Task: estimate the rev-vdW-DF2 result for RuF₃ on Al-terminated RuAl(100) (remark: some starts fell apart, so it may be short-lived).
Answer: smallest bond length between Ru of the adsorbate and Al of the surface 2.53 angstrom, shortest adsorbate-surface Ru-Ru bond length 3.09 angstrom, smallest bond length between F of the adsorbate and Al of the surface 1.77 angstrom and longest ruthenium-fluorine bond length in the adsorbate 2.13 angstrom